{"compound": "Sc2Mn2RuSn", "space_group": "C2/m", "method": "DFT (r2SCAN)", "average distance between Mn and its 8 nearest neighbours [angstrom]": 2.828}